{"compound": "HfO2", "space_group": "Pca21", "system": "Ta on Hf's site, charge -1, spin 1, about C1 symmetry, nucleus: Hf with 7 O at 2.05 to 2.26 Å, 3.51 Å from the atom with the most spin", "method": "DFT-HSE06", "remark": "hardly checked against measurements for such a metal; the electron may be partly the host's own; the isotropic part lacks core polarization", "isotropic hyperfine coupling constant of ¹⁷⁷Hf [MHz]": 5.60, "¹⁷⁷Hf anisotropic hyperfine parameter b (A∥ = a + 2b) [MHz]": 0.22}
{"compound": "hafnium orthosilicate", "space_group": "I4_1/amd", "system": "complex of silicon on the hafnium site and silicon on the hafnium site (SiHf–SiHf), charge +1, spin 1/2, about C1 symmetry, nucleus: Hf with 8 O at 1.98 to 2.35 Å, 2.35 Å from the atom with the most spin", "method": "PBEsol on HSE06 geometries", "remark": "the isotropic part lacks core polarization", "isotropic hyperfine coupling constant of ¹⁷⁷Hf [MHz]": -9.94, "¹⁷⁷Hf anisotropic hyperfine parameter b (A∥ = a + 2b) [MHz]": -0.41}
{"compound": "HZO", "space_group": "Pc", "system": "complex of substitutional yttrium on the zirconium site and substitutional lanthanum on the hafnium site (YZr–LaHf), polar orthorhombic phase, Hf and Zr in alternate (001) planes, charge -1, spin 1/2, about C1 symmetry, nucleus: Hf with 7 O at 2.07 to 2.20 Å, 2.13 Å from the atom with the most spin", "method": "DD-PBE0 on HSE06 geometries", "remark": "this charge is never the stable one; the defect's images may have set the spin's place; the isotropic part lacks core polarization", "isotropic hyperfine coupling constant of ¹⁷⁷Hf [MHz]": -15.0, "¹⁷⁷Hf anisotropic hyperfine parameter b (A∥ = a + 2b) [MHz]": -0.46}